Simulation summary

Li2FeTe2 (space group P-4m2) (spins alternating (110) planes) was studied in PBE, where its largest spin moment on one atom equals 3.068 μB and its energy relative to the ferromagnetic start equals -132.1 meV per Fe atom. TaGaP (space group P-62m) (+1.5% [0001] uniaxial strain) was studied in PBE, where its volume equals 16.0 Å³/atom. Within PBE, a sheet of FeBr2 (+4% biaxial strain in its plane) is found to have a magnetic moment of 1.33 μB/atom. ordered Cd0.25Hg0.25Zn0.5S (space group Cm) was studied in PBEsol, where its hole mass (harmonic mean over directions) equals 0.278 m_e. ordered In0.25Al0.75P (space group R3m) was studied in PET-MAD-S 1.6+D3(BJ) (machine-learned potential), where its volume equals 21.5 Å³/atom. Within PBEsol, ordered AlP0.5As0.5 (space group R3m) (ε = +1% along [0001], all other strain components zero) is found to have a mean distance to the nearest neighbour of 2.401 Å, a shortest distance from Al to its first shell of neighbours of 2.383 Å and a longest distance from Al to its first shell of neighbours of 2.471 Å. Within EAM (force field), MoNi2Al (space group Fm-3m) is found to have a volume of 13.8 Å³/atom. Within PBE+U, Ba2HfCrO6 (space group I4/mmm) is found to have a largest spin moment on one atom of 2.070 μB. Ba2MgBr6 (space group P-3m1) was studied in PET-OMAD-S (machine-learned potential), where its formation energy equals -1.99 eV/atom. Within PBEsol, ordered Zr0.5Ti0.5N (space group P4/mmm) is found to have an elastic Debye temperature of 781.9 K. Within PBE, Ga5AlAs6 (space group R3) (biaxially strained by +3.6% in the (0001) plane) is found to have a strain normal to the (0001) plane of -1.263 %. In3PAsSb (space group Imm2) was studied in r²SCAN+D3(BJ), where its volume equals 29.2 Å³/atom. Within PBEsol, Pb2TiSnO6 (space group I4mm) is found to have a lattice constant a of 5.657 Å, a lattice constant c of 8.084 Å, a density of 8.690 g/cm³, a mean distance to the nearest neighbour of 2.076 Å, a shortest distance from Ti to its first shell of neighbours of 1.875 Å and a longest distance from Ti to its first shell of neighbours of 2.051 Å. Within r²SCAN+rVV10, In2Al4N3Sb3 (space group P3m1) is found to have a volume of 18.6 Å³/atom. Within PET-OMAD-S (machine-learned potential), CuCoTiO4 (space group Imma) (biaxially strained by -1% in the (001) plane) is found to have an energy relative to the unstrained cell of 1.393 meV/atom and a mean in-plane stress, positive in tension of -2.252 GPa. Ba3PtVO6 (space group R-3c) was studied in PBE+U, where its magnetic moment equals 0.00 μB/atom. YSc2AlN4 (space group I4/mmm) was studied in PET-OMat-S (machine-learned potential), where its shear modulus (Hill average) equals 130.6 GPa, its Young's modulus (Hill average) equals 317.3 GPa, its elastic constant C11 equals 319.0 GPa, its elastic constant C12 equals 86.38 GPa, its elastic constant C13 equals 118.7 GPa and its elastic constant C33 equals 399.8 GPa. NdMo6Se8 (space group R-3) was studied in PBEsol, where its volume equals 20.1 Å³/atom. Within r2SCAN, Al2NP (space group P-4m2) (using the Ga2NP cell parameters) (remark: without LO-TO splitting) is found to have a highest zone-center phonon of 496 cm-1. Within MS2, SbHF2 (space group P4/mmm) is found to have a formation energy of -1.17 eV/atom. Hf2Pb3C3Sn2 (space group R3m) (at a pressure of 4 GPa) was studied in LDA, where its density of states within about 0.2 eV of the Fermi level equals 0.507 states/eV per atom. Within PET-OMat-S (machine-learned potential), InGaAsSb (space group Pmm2) is found to have a lowest optical phonon at the zone centre (negative if imaginary) of 49.40 cm⁻¹. ordered TiGa0.5Al0.5 (space group P4/mmm) was studied in PBE, where its volume equals 16.0 Å³/atom. Within rev-vdW-DF2, SnMoS2Se2 (space group P2/m) is found to have a volume of 22.1 Å³/atom.